Simulation summary

orthorhombic AgPS [Pnma], at 1 GPa
functional: DFT (r2SCAN)
calculated energy band gap: 0.37 eV

tetragonal ordered LaSbO2I1.5Br0.5 [I4mm]
functional: r2SCAN+D3(BJ)
calculated energy band gap: 1.47 eV

rhombohedral SrB2PbO6 [R-3], +3% biaxial strain in the (0001) plane
functional: r2SCAN+D3(BJ)
calculated energy band gap: 2.43 eV

trigonal SrRuFeO6 [P312]
functional: revTPSS
calculated energy band gap: 0.00 eV

cubic CsRbNaYCl6 [F-43m], -1.6% biaxial strain in the (001) plane
functional: DFT-PBEsol
calculated energy band gap: 5.01 eV

rhombohedral Cr4WC4N [R-3m]
functional: hybrid DFT (HSE06)
calculated energy band gap: 0.00 eV

monoclinic TlAlPAs [Cm], on the lattice of InAlPAs
functional: M06
calculated energy band gap: 1.72 eV

monoclinic HfZr2CrN4 [C2], on the lattice of HfZr2TiN4
functional: DFT (r2SCAN)
calculated energy band gap: 0.00 eV

hexagonal Pd2Si (palladium silicide) [P63/mmc], at 5 GPa
functional: DFT (LDA)
calculated energy band gap: 0.00 eV
expt.: Pd2Si (P-62m) at ambient pressure: band gap 0 eV (a metal, no gap)

rhombohedral AgCu2Al4 [R-3m], on the lattice of AgCu2Sn4
functional: hybrid DFT (HSE06)
calculated energy band gap: 0.00 eV

rhombohedral ScSiSe3 [R-3], +3% biaxial strain in the (0001) plane
functional: GLLB-SC
calculated energy band gap: 2.57 eV

orthorhombic Fe4PtPdNi2 [Cmmm], at 2.5 GPa
functional: DFT (LDA)
calculated energy band gap: 0.00 eV

AlAg5Zn2 [I4/mmm], on the lattice of MgAg5Zn2
functional: DFT-PBEsol
calculated energy band gap: 0.00 eV

orthorhombic Sc6Ru3Rh2 [Immm]
functional: r2SCAN+SOC
calculated energy band gap: 0.00 eV

monoclinic ordered K2Cd0.5Zn0.5Sn [C2/m]
functional: hybrid DFT (HSE06)
calculated energy band gap: 0.48 eV

tetragonal Mn2Ti2CSi2 [I4/mmm]
functional: hybrid DFT (HSE06)
calculated energy band gap: 0.00 eV

triclinic C11H15CuCl2N2O2 [P1]
functional: rVV10
remark: doubtful: the cell isn't fully relaxed
calculated energy band gap: 0.49 eV

orthorhombic C6H10N2O4 [Ibam], at 2 GPa
functional: rVV10
calculated energy band gap: 1.33 eV

hexagonal YZnAl [P63/mmc], -1.2% biaxial strain in the (0001) plane
functional: DFT (LDA)
calculated energy band gap: 0.00 eV

SnSi5Ge6 [P3m1]
functional: MS2
calculated energy band gap: 0.00 eV

tetragonal Ba2SeH2 [I4/mmm], +1.6% uniaxial strain along [100], other dimensions held
functional: ωB97X
calculated energy band gap: 7.55 eV

monoclinic ordered Hf0.5Zr0.5Ta2MoC3 [Pm], +1.5% biaxial strain in the (010) plane, other dimensions held
functional: HSE12s
calculated energy band gap: 0.00 eV

tetragonal K2CdTiO4 [I-4], +2.25% shear strain between [001] and [110]
functional: vdW-DF-C09
calculated energy band gap: 3.00 eV

monoclinic Nb2MnSe4 [C2/m], spins alternating (110) planes
functional: hybrid DFT (HSE06)
calculated energy band gap: 0.00 eV